Calculated properties

* Ir₃RhNb₄ (Pmmm): r2SCAN volume per atom 15.8 Å^3/atom
* GaMgSr₂ (Fm3̄m): r2SCAN volume per atom 32.2 Å^3/atom
* C₈H₈O₁₄P₂Sn₄ (P2₁/c): r2SCAN+rVV10 volume per atom 12.1 Å^3/atom
* TiTl₂I₄Br₂ (C2/m): r2SCAN+rVV10 volume per atom 34.5 Å^3/atom
* Cs₂PF₆I (R3̄m): r2SCAN volume per atom 25.4 Å^3/atom
* Al₄Mo₂Er (I4/mmm): r2SCAN volume per atom 17.0 Å^3/atom
* NaCsAsCl₆ (P312): r2SCAN+rVV10 volume per atom 32.8 Å^3/atom
* ScHBr₂ (P6₃/mmc): r2SCAN+rVV10 volume per atom 19.3 Å^3/atom
* YSr₃S₄ (Cmmm): r2SCAN+rVV10 volume per atom 25.2 Å^3/atom
* TaLuRa₂O₆ (Fm3̄m): r2SCAN volume per atom 15.2 Å^3/atom
* BeRb₂AsH (P2₁/m): r2SCAN+rVV10 volume per atom 25.4 Å^3/atom
* CuFe₃P₄O₁₆ (Pm): r2SCAN+U volume per atom 11.7 Å^3/atom